Computed values

Task: estimate the GAM result for MgZnAl [F-43m].
Answer: Debye temperature from elastic wave velocities 328.2 K

Task: estimate the r2SCAN meta-GGA result for Cd2AgGaTe4 [#121].
Answer: Debye temperature from elastic wave velocities 171.8 K

Task: estimate the DFT (PBEsol) result for MnPSe [#31].
Answer: Debye temperature from elastic wave velocities 624.7 K

Task: estimate the DFT (PBEsol) result for LaYCuZn [#99].
Answer: Debye temperature from elastic wave velocities 233.6 K